DFT results

Formula, Space group, Functional, Theoretical maximum bandgap in the neighbourhood of the Fermi energy [eV], Theoretical energy gap between occupied and unoccupied states [eV]
Bi3SbSe3Te3, Cm, HSE06+D3(BJ), 0.482, 0.482